DFT results

Cd2Hg2SeS2Te (Pm, monoclinic), -2% uniaxial strain along [010] by GGA-PBEsol (remark: without LO-TO splitting) → top optical phonon 265 cm⁻¹
B20 RuGe (P213), -3% uniaxial strain along [001] by r²SCAN (remark: without LO-TO splitting) → top optical phonon 304 cm⁻¹
MoSi2-type Au2Al, +2% biaxial strain in the (110) plane by PET-OMAD-S (machine-learned potential) (remark: without LO-TO splitting) → top optical phonon 235 cm⁻¹
rock-salt ScS (Fm-3m), +3.6% uniaxial strain along [110], other dimensions held by HSE06 (remark: without LO-TO splitting) → top optical phonon 330 cm⁻¹